Calculated properties

## 2H-tungsten diselenide (space group P6$_{3}$/mmc), H-Nb pair ($\mathrm{H_{i}}$–$\mathrm{Nb_{W}}$), 2H stacking, cell parameters taken from experiment, defect charge 0
DFT-r2SCAN results
remark: such values missed their lab check, which had only other elements
initial-state contribution to the Se 3d XPS binding-energy shift from the pristine crystal, averaged over 4 atoms 2.4 Å from the defect centre: -0.15 eV
initial-state contribution to the W 4f XPS binding-energy shift from the pristine crystal, averaged over 2 atoms 2.5 Å from the defect centre: 0.29 eV
initial-state contribution to the Se 3d XPS binding-energy shift from the pristine crystal, averaged over 2 atoms 3.3 Å from the defect centre: 0.14 eV
initial-state contribution to the Se 3d XPS binding-energy shift from the pristine crystal, averaged over 2 atoms 3.4 Å from the defect centre: -0.24 eV
initial-state contribution to the W 4f XPS binding-energy shift from the pristine crystal, averaged over 2 atoms 3.4 Å from the defect centre: -0.05 eV
initial-state contribution to the W 4f XPS binding-energy shift from the pristine crystal, averaged over 2 atoms 4.2 Å from the defect centre: -0.10 eV